When an In atom (bonded to 5 O at 2.04 to 2.22 Å) in amorphous In-Zn oxide (In:Zn = 5:1) (defect-free, quenched sample 3) is calculated with r2SCAN with semicore states (remark: such values missed their lab check, which had only other elements; a learned potential made the glass), the QCC C_Q for In-115 is 273 MHz.

We ran LAK on r2SCAN geometries on an In atom (bonded to 6 O at 2.09 to 2.31 Å) in indium gallium oxide (amorphous, 2 In per 1 Ga) (pristine, quenched model 5) (remark: such values missed their lab check, which had only other elements; a learned potential made the glass) and found that its QCC C_Q for In-115 is 157 MHz.